Computed values

compound	case	method	remark	initial-state B 1s binding-energy shift from the perfect crystal (one atom 3.4 Å from the defect's centre, the highest in value of 3 sorts there) [eV]	initial-state B 1s binding-energy shift from the perfect crystal (one atom 3.8 Å from the defect's centre, the lower in value of 2 sorts there) [eV]	initial-state B 1s binding-energy shift from the perfect crystal (one atom 3.8 Å from the defect's centre, the higher in value of 2 sorts there) [eV]	initial-state B 1s binding-energy shift from the perfect crystal (one atom 3.9 Å from the defect's centre) [eV]
hexagonal BN	pair made of a C atom occupying a B lattice site and an Al atom occupying a B lattice site, using measured cell parameters, net charge +1	r2SCAN	such values missed their lab check, which had only other elements	1.43	1.15	1.39	0.30